Formula	Symmetry	Theory	Remark	Lowest q = 0 optical phonon frequency ν_opt (minus sign if imaginary) [cm^-1]
ordered Cd0.75Zn0.25Se0.5Te0.5	Cm, monoclinic	GGA-PBE	-	30.67
Nb3W2Mo	P3m1, trigonal	MACE-MPA-0 (machine-learned potential)	-	136.0
Mo2Co	I4/mcm, tetragonal	GGA-PBEsol	-	109.8
SrCuFeO3	Amm2, orthorhombic	rigid-ion Morse (force field)	doubtful: it relaxed to a cell whose proportions differ from the given one's by over 8%	-194.1
TiMoAlC	P-3m1, trigonal	PET-MAD-S 1.6 (machine-learned potential)	-	92.87
Zn2Al5	C2/m, monoclinic	SevenNet-0 (machine-learned potential)	-	63.06
CdMnS2	Pmn21	GGA-PBE	-	46.13
Ni2AlAs	Pmc21	GGA-PBEsol	-	115.2
NbVC	P3m1	SevenNet-l3i5 (machine-learned potential)	-	194.2
MgPb4SnS6	P2/m, monoclinic	SevenNet-l3i5 (machine-learned potential)	-	28.23
ordered W0.5Mo0.5Si2	P21/m, monoclinic	PET-OMat-S (machine-learned potential)	-	147.9
HfZr2N3	I4/mmm, tetragonal	GGA-PBE	-	139.9
WMoC	P3m1	GGA-PBEsol	-	164.0
AuCuSn2	Pnnm	MACE-MPA-0 (machine-learned potential)	-	25.04
ordered InP0.5Sb0.5	P3m1, trigonal	PET-OMat-S (machine-learned potential)	-	33.80
ordered Mo0.75W0.25Si2	Immm, orthorhombic	PET-OMAD-S (machine-learned potential)	-	179.4
TiHf2NbC4	C2/m, monoclinic	GGA-PBEsol	-	157.1
YCuCoP2	I-4m2, tetragonal	GGA-PBE	-	127.5
Mn2NiZn	P4/mmm, tetragonal	PET-OMat-S (machine-learned potential)	-	152.3
PtPdSi2	Pmn21	MACE-MPA-0 (machine-learned potential)	-	47.49
TiHfCN	P4/mmm, tetragonal	GGA-PBE	-	214.0
Hf2Zr2CN3	P-3m1, trigonal	GGA-PBEsol	-	101.2
TaNb2Ru9	P-3m1	MACE-MPA-0 (machine-learned potential)	-	48.60
Mg2CdZnO4	R3m	GGA-PBE	-	92.05